A neutral C interstitial in TiVW4N6 (Pm) (24-atom cell) was studied in r²SCAN, where its greatest distance moved by any host atom equals 0.690 angstrom.
Within r²SCAN, a neutral gallium antisite on the scandium site in Sc3FeGa3Sn2 (#189) (27-atom cell) is found to have a greatest distance moved by any host atom of 0.066 angstrom.
A neutral silver self-interstitial in AuAg12Sn6 (#148) (38-atom cell) was studied in r²SCAN, where its greatest distance moved by any host atom equals 0.553 angstrom.
The neutral fluorine interstitial in In3AlP3As (#8) (32-atom cell) was studied in r²SCAN, where its greatest distance moved by any host atom equals 0.471 angstrom.